GaRu$_2$V$_2$ (Cmcm) was studied in PBEsol, where its formation enthalpy equals -0.35 eV per atom.

Within HSE06, an ordered HgSe$_{0.5}$Te$_{0.5}$(100) slab (Pmn2$_1$) (t$_{film}$ = 4.5 Å) is found to have a calculated min. direct gap of 1.929 eV.

Within PBEsol, an AuAgRb$_2$H$_6$(100) slab (I4/mmm) (t$_{film}$ = 5.8 Å) is found to have a surface energy of 0.18 J m⁻².

A neutral O vacancy defect (6-fold site) in NiNa$_2$O$_2$ (Cmc2$_1$) (supercell of 30 atoms) was studied in HSE06, where its calculated widest gap in the density of states around E$_F$ equals 2.503 eV and its calculated energy of the lowest unoccupied state relative to the highest occupied state equals 2.503 eV.

Neutral Mo on the Hf site (8-fold site) in Mo$_5$Hf$_5$Ge$_6$ (P321) (supercell of 32 atoms) was studied in r2SCAN+SOC, where its N(E) within ~0.4 eV of E$_F$ equals 0.629 states/eV per atom.

Within TM, a neutral Mo-on-Ni antisite in MoNi3 (Pm-3n) (32-atom cell) is found to have a calculated energy of the lowest unoccupied state relative to the highest occupied state of 0.000 eV.

Within r2SCAN, a thin film exposing the (110) face of ZnTi$_2$Ge$_3$ (thickness ≈ 8 Å, indices referred to the ordered cell, Hf substituted for the outermost Ti) is found to have a N(E) within ~0.2 eV of E$_F$ of 0.421 states/eV per atom.

Al$_3$AgTi$_2$ (R-3m) was studied in r2SCAN, where its lattice constant a equals 5.231 Å and its c equals 12.34 Å.